[Stillinger-Weber (force field)] Zn₄TeSSe₂ (P3m1), -1% biaxial strain in the (0001) plane: strain-induced change in total energy = 2.582 meV per atom, avg. in-plane stress (+ = tension) = -1.787 GPa
[GGA-PBEsol] InGa3O6 (Cm), -0.8% biaxial strain in the (100) plane: strain-induced change in total energy = 0.743 meV per atom, avg. in-plane stress (+ = tension) = -0.843 GPa